Simulation summary

ordered In0.6Al0.4As0.2Sb0.8 (R3m, no. 160), +1% (10-10) biaxial strain
functional: HSE06
calculated E_gap: 0.20 eV

ordered Mg0.2Zn0.8S (R-3m, no. 166)
functional: r²SCAN
calculated minimum direct energy gap: 0.910 eV

TiNiCuAl (F-43m, no. 216), under 8 GPa pressure
functional: PET-OMAD-S (machine-learned potential)
remark: without LO-TO splitting
highest-frequency Γ mode without LO–TO splitting: 331 cm-1

ordered Sc0.25Ga0.25Al0.5N (Cmmm, no. 65), under 16 GPa pressure
functional: r²SCAN
longest center-to-vertex distance in the Ga coordination polyhedron: 2.038 Å
ΔV/V0: -5.558 %

CoAg5 (Cmmm)
functional: GGA-PBEsol
remark: not the ground state
formation enthalpy: 0.25 eV per atom

CF5NS2 (P-1, no. 2), under 3 GPa pressure
functional: OFR2
calculated minimum direct energy gap: 3.192 eV

SrYNO (P4/mmm, no. 123)
functional: WC
formation enthalpy: -2.18 eV per atom

Ni2CuAl (P4/mmm, no. 123)
functional: PET-OMat-S (machine-learned potential)
modulus of rigidity (Hill average): 80.17 GPa
Young's modulus (Voigt–Reuss–Hill average): 207.8 GPa
stiffness matrix element C11: 250.4 GPa
stiffness matrix element C12: 111.1 GPa
stiffness matrix element C13: 147.1 GPa
stiffness matrix element C33: 215.2 GPa

RbZn5 (P6/mmm, no. 191)
functional: AM05
remark: doubtful: it includes the strain energy of another functional's geometry
formation enthalpy: 0.15 eV per atom

C4VMo7 (P3m1)
functional: PET-OMat-S (machine-learned potential)
isotropic aggregate VS: 3.932 km s⁻¹
Debye temperature (elastic): 563.1 K

Y2TiAl9 (P-3m1, no. 164)
functional: MS-B86bl
formation enthalpy: -0.39 eV per atom

Ir2Te (P63/mmc, no. 194)
functional: GGA-PBEsol
stiffness matrix element C33: 280.6 GPa
stiffness matrix element C44: 74.54 GPa
Poisson's ratio from the Hill-averaged bulk and shear moduli: 0.365
vL (polycrystal): 4.325 km s⁻¹
isotropic aggregate VS: 1.996 km s⁻¹
Debye temperature (elastic): 254.1 K